Calculated properties

According to r2SCAN meta-GGA, a Zn atom (bonded to 4 O; 3.64 Å from the defect) at interstitial H (charge -1; as H on metal; nearest metals Ga at 1.7 Å, Zn at 1.7 Å, Zn at 3.4 Å, In at 3.6 Å and Zn at 3.6 Å) in low-density non-crystalline InGaZnO4 (mass density 4.75 g/cm³) (remark: not checked against measurements; a learned potential made the glass; usually not the lowest form at this charge; without the cell's charged background, about 0.2 eV higher per unit of positive charge; with the core hole its sign may differ) has an initial-state Zn 1s binding-energy shift (relative to its element's mean in the defect-free film) of -0.24 eV and an initial-state Zn 1s binding-energy shift (relative to the same atom without the defect) of -0.35 eV.